formula & space group & system & functional & result \\
\hline
rhombohedral Sn$_2$Cd$_2$CaBaP$_4$ & R3m, No. 160 & temperature: 600, bands: hse06, carriers: holes, doping: 19 & AMSET without the carriers' screening of phonons (r2SCAN's bands fitted to HSE06's, with spin-orbit coupling) & AMSET thermopower at 600 K for 10¹⁹ cm⁻³ hole doping 356 uV/K; p-type PF_max (AMSET, 600 K) 14.7 μW/(cm K²); peak thermoelectric power factor (PF) for holes along the most favorable axis calculated with AMSET at 600 K 20.7 μW/(cm K²); AMSET peak σS² along the most favorable axis divided by σS² along the least favorable axis at equal p-type doping and 600 K 6.1; dimensionless figure of merit at 600 K, optimized over hole concentration, for an assumed phonon thermal conductivity 0.65 \\
cubic Nb$_3$Bi$_2$Te$_5$ & I$\bar{4}$3m, No. 217 & temperature: 600, bands: hse06, carriers: holes, doping: 19 & AMSET without the carriers' screening of phonons (r2SCAN's bands fitted to HSE06's, with spin-orbit coupling) & AMSET thermopower at 600 K for 10¹⁹ cm⁻³ hole doping 458 uV/K; p-type PF_max (AMSET, 600 K) 86.4 μW/(cm K²); peak thermoelectric power factor (PF) for holes along the most favorable axis calculated with AMSET at 600 K 86.4 μW/(cm K²); AMSET peak σS² along the most favorable axis divided by σS² along the least favorable axis at equal p-type doping and 600 K 1.0; dimensionless figure of merit at 600 K, optimized over hole concentration, for an assumed phonon thermal conductivity 2.15 \\
orthorhombic WK$_3$N$_3$ & Cmcm, No. 63 & temperature: 600, bands: hse06, carriers: holes, doping: 19 & AMSET without the carriers' screening of phonons (r2SCAN's bands fitted to HSE06's, with spin-orbit coupling) & AMSET thermopower at 600 K for 10¹⁹ cm⁻³ hole doping 599 uV/K; p-type PF_max (AMSET, 600 K) 1.3 μW/(cm K²); peak thermoelectric power factor (PF) for holes along the most favorable axis calculated with AMSET at 600 K 2.8 μW/(cm K²); AMSET peak σS² along the most favorable axis divided by σS² along the least favorable axis at equal p-type doping and 600 K 11.3; dimensionless figure of merit at 600 K, optimized over hole concentration, for an assumed phonon thermal conductivity 0.08 \\
orthorhombic In$_3$TlS$_3$ & Pnnm, No. 58 & temperature: 600, bands: hse06, carriers: holes, doping: 19 & AMSET without the carriers' screening of phonons (r2SCAN's bands fitted to HSE06's, with spin-orbit coupling) & AMSET thermopower at 600 K for 10¹⁹ cm⁻³ hole doping 421 uV/K; p-type PF_max (AMSET, 600 K) 4.3 μW/(cm K²); peak thermoelectric power factor (PF) for holes along the most favorable axis calculated with AMSET at 600 K 8.0 μW/(cm K²); AMSET peak σS² along the most favorable axis divided by σS² along the least favorable axis at equal p-type doping and 600 K 4.3; dimensionless figure of merit at 600 K, optimized over hole concentration, for an assumed phonon thermal conductivity 0.22 \\
orthorhombic In$_5$As$_3$S$_3$ & Pmm2, No. 25 & - & AMSET without the carriers' screening of phonons (r2SCAN's bands fitted to HSE06's, with spin-orbit coupling) & AMSET thermopower at 600 K for 10¹⁹ cm⁻³ hole doping 308 uV/K; inverse hole lifetime due to polar phonons in the impurity-free crystal at 600 K 138.5 per ps \\
monoclinic Hg$_2$AsP$_3$ & Pc, No. 7 & temperature: 600, bands: hse06, carriers: holes, doping: 19 & AMSET without the carriers' screening of phonons (r2SCAN's bands fitted to HSE06's, with spin-orbit coupling) & AMSET thermopower at 600 K for 10¹⁹ cm⁻³ hole doping 444 uV/K; p-type PF_max (AMSET, 600 K) 29.3 μW/(cm K²); peak thermoelectric power factor (PF) for holes along the most favorable axis calculated with AMSET at 600 K 39.0 μW/(cm K²); AMSET peak σS² along the most favorable axis divided by σS² along the least favorable axis at equal p-type doping and 600 K 1.7; dimensionless figure of merit at 600 K, optimized over hole concentration, for an assumed phonon thermal conductivity 1.11 \\
InS & Pbca & temperature: 600, bands: hse06, carriers: holes, doping: 19 & AMSET without the carriers' screening of phonons (r2SCAN's bands fitted to HSE06's, with spin-orbit coupling) & AMSET thermopower at 600 K for 10¹⁹ cm⁻³ hole doping 415 uV/K; p-type PF_max (AMSET, 600 K) 3.6 μW/(cm K²); peak thermoelectric power factor (PF) for holes along the most favorable axis calculated with AMSET at 600 K 4.1 μW/(cm K²); AMSET peak σS² along the most favorable axis divided by σS² along the least favorable axis at equal p-type doping and 600 K 1.7; dimensionless figure of merit at 600 K, optimized over hole concentration, for an assumed phonon thermal conductivity 0.19 \\
trigonal SnCsSb & P3m1, No. 156 & temperature: 600, bands: hse06, carriers: holes, doping: 19 & AMSET without the carriers' screening of phonons (r2SCAN's bands fitted to HSE06's, with spin-orbit coupling) & AMSET thermopower at 600 K for 10¹⁹ cm⁻³ hole doping 214 uV/K \\
chalcopyrite silver gallium ditelluride & - & temperature: 600, bands: hse06, carriers: holes, doping: 19 & AMSET without the carriers' screening of phonons (r2SCAN's bands fitted to HSE06's, with spin-orbit coupling) & AMSET thermopower at 600 K for 10¹⁹ cm⁻³ hole doping 333 uV/K; p-type PF_max (AMSET, 600 K) 19.3 μW/(cm K²); peak thermoelectric power factor (PF) for holes along the most favorable axis calculated with AMSET at 600 K 20.1 μW/(cm K²); AMSET peak σS² along the most favorable axis divided by σS² along the least favorable axis at equal p-type doping and 600 K 1.1; dimensionless figure of merit at 600 K, optimized over hole concentration, for an assumed phonon thermal conductivity 0.64 \\
rhombohedral Ba$_6$N$_2$Se$_3$ & R$\bar{3}$c, No. 167 & temperature: 600, bands: hse06, carriers: holes, doping: 19 & AMSET without the carriers' screening of phonons (r2SCAN's bands fitted to HSE06's, with spin-orbit coupling) & AMSET thermopower at 600 K for 10¹⁹ cm⁻³ hole doping 550 uV/K; p-type PF_max (AMSET, 600 K) 2.2 μW/(cm K²); peak thermoelectric power factor (PF) for holes along the most favorable axis calculated with AMSET at 600 K 4.0 μW/(cm K²); AMSET peak σS² along the most favorable axis divided by σS² along the least favorable axis at equal p-type doping and 600 K 3.0; dimensionless figure of merit at 600 K, optimized over hole concentration, for an assumed phonon thermal conductivity 0.13 \\
tetragonal digallium pentatelluride (Ga$_2$Te$_5$) & P4/nnc, No. 126 & temperature: 600, bands: hse06, carriers: holes, doping: 19 & AMSET without the carriers' screening of phonons (r2SCAN's bands fitted to HSE06's, with spin-orbit coupling) & AMSET thermopower at 600 K for 10¹⁹ cm⁻³ hole doping 370 uV/K; p-type PF_max (AMSET, 600 K) 6.6 μW/(cm K²); peak thermoelectric power factor (PF) for holes along the most favorable axis calculated with AMSET at 600 K 8.4 μW/(cm K²); AMSET peak σS² along the most favorable axis divided by σS² along the least favorable axis at equal p-type doping and 600 K 2.8; dimensionless figure of merit at 600 K, optimized over hole concentration, for an assumed phonon thermal conductivity 0.35 \\
monoclinic Sn$_7$BaS$_8$ & Cm, No. 8 & temperature: 600, bands: hse06, carriers: holes, doping: 19 & AMSET without the carriers' screening of phonons (r2SCAN's bands fitted to HSE06's, with spin-orbit coupling) & AMSET thermopower at 600 K for 10¹⁹ cm⁻³ hole doping 343 uV/K; p-type PF_max (AMSET, 600 K) 4.0 μW/(cm K²); peak thermoelectric power factor (PF) for holes along the most favorable axis calculated with AMSET at 600 K 7.4 μW/(cm K²); AMSET peak σS² along the most favorable axis divided by σS² along the least favorable axis at equal p-type doping and 600 K 8.4; dimensionless figure of merit at 600 K, optimized over hole concentration, for an assumed phonon thermal conductivity 0.21 \\
tetragonal Sn$_2$ZnHgP$_4$ & I$\bar{4}$2m, No. 121 & temperature: 600, bands: hse06, carriers: holes, doping: 19 & AMSET without the carriers' screening of phonons (r2SCAN's bands fitted to HSE06's, with spin-orbit coupling) & AMSET thermopower at 600 K for 10¹⁹ cm⁻³ hole doping 400 uV/K; p-type PF_max (AMSET, 600 K) 45.7 μW/(cm K²); peak thermoelectric power factor (PF) for holes along the most favorable axis calculated with AMSET at 600 K 46.3 μW/(cm K²); AMSET peak σS² along the most favorable axis divided by σS² along the least favorable axis at equal p-type doping and 600 K 1.0; dimensionless figure of merit at 600 K, optimized over hole concentration, for an assumed phonon thermal conductivity 1.17 \\
hexagonal PbCsP & P6$_3$mc, No. 186 & temperature: 600, bands: hse06, carriers: holes, doping: 19 & AMSET without the carriers' screening of phonons (r2SCAN's bands fitted to HSE06's, with spin-orbit coupling) & AMSET thermopower at 600 K for 10¹⁹ cm⁻³ hole doping 347 uV/K \\
orthorhombic In$_4$S$_3$ & Pnnm, No. 58 & temperature: 600, bands: hse06, carriers: holes, doping: 19 & AMSET without the carriers' screening of phonons (r2SCAN's bands fitted to HSE06's, with spin-orbit coupling) & AMSET thermopower at 600 K for 10¹⁹ cm⁻³ hole doping 331 uV/K; p-type PF_max (AMSET, 600 K) 4.0 μW/(cm K²); peak thermoelectric power factor (PF) for holes along the most favorable axis calculated with AMSET at 600 K 5.8 μW/(cm K²); AMSET peak σS² along the most favorable axis divided by σS² along the least favorable axis at equal p-type doping and 600 K 2.7; dimensionless figure of merit at 600 K, optimized over hole concentration, for an assumed phonon thermal conductivity 0.22 \\
cinnabar mercury(II) telluride & - & temperature: 600, bands: hse06, carriers: holes, doping: 19 & AMSET without the carriers' screening of phonons (r2SCAN's bands fitted to HSE06's, with spin-orbit coupling) & AMSET thermopower at 600 K for 10¹⁹ cm⁻³ hole doping 440 uV/K; p-type PF_max (AMSET, 600 K) 7.5 μW/(cm K²); peak thermoelectric power factor (PF) for holes along the most favorable axis calculated with AMSET at 600 K 9.2 μW/(cm K²); AMSET peak σS² along the most favorable axis divided by σS² along the least favorable axis at equal p-type doping and 600 K 2.3; dimensionless figure of merit at 600 K, optimized over hole concentration, for an assumed phonon thermal conductivity 0.33 \\
rhombohedral BiRh$_3$NiY$_4$Te$_3$ & R3m, No. 160 & temperature: 600, bands: hse06, carriers: holes, doping: 19 & AMSET without the carriers' screening of phonons (r2SCAN's bands fitted to HSE06's, with spin-orbit coupling) & AMSET thermopower at 600 K for 10¹⁹ cm⁻³ hole doping 262 uV/K; p-type PF_max (AMSET, 600 K) 31.3 μW/(cm K²); peak thermoelectric power factor (PF) for holes along the most favorable axis calculated with AMSET at 600 K 32.6 μW/(cm K²); AMSET peak σS² along the most favorable axis divided by σS² along the least favorable axis at equal p-type doping and 600 K 1.1; dimensionless figure of merit at 600 K, optimized over hole concentration, for an assumed phonon thermal conductivity 0.89 \\
monoclinic MgTe$_9$ & C2, No. 5 & temperature: 600, bands: hse06, carriers: holes, doping: 19 & AMSET without the carriers' screening of phonons (r2SCAN's bands fitted to HSE06's, with spin-orbit coupling) & AMSET thermopower at 600 K for 10¹⁹ cm⁻³ hole doping 318 uV/K; p-type PF_max (AMSET, 600 K) 6.2 μW/(cm K²); peak thermoelectric power factor (PF) for holes along the most favorable axis calculated with AMSET at 600 K 7.7 μW/(cm K²); AMSET peak σS² along the most favorable axis divided by σS² along the least favorable axis at equal p-type doping and 600 K 2.2; dimensionless figure of merit at 600 K, optimized over hole concentration, for an assumed phonon thermal conductivity 0.32 \\
monoclinic Te$_8$S & C2, No. 5 & temperature: 600, bands: hse06, carriers: holes, doping: 19 & AMSET without the carriers' screening of phonons (r2SCAN's bands fitted to HSE06's, with spin-orbit coupling) & AMSET thermopower at 600 K for 10¹⁹ cm⁻³ hole doping 343 uV/K \\
hexagonal KCs$_2$Sb & P6$_3$/mmc, No. 194 & temperature: 600, bands: hse06, carriers: holes, doping: 19 & AMSET without the carriers' screening of phonons (r2SCAN's bands fitted to HSE06's, with spin-orbit coupling) & AMSET thermopower at 600 K for 10¹⁹ cm⁻³ hole doping 546 uV/K; p-type PF_max (AMSET, 600 K) 1.3 μW/(cm K²); peak thermoelectric power factor (PF) for holes along the most favorable axis calculated with AMSET at 600 K 2.4 μW/(cm K²); AMSET peak σS² along the most favorable axis divided by σS² along the least favorable axis at equal p-type doping and 600 K 2.9; dimensionless figure of merit at 600 K, optimized over hole concentration, for an assumed phonon thermal conductivity 0.08 \\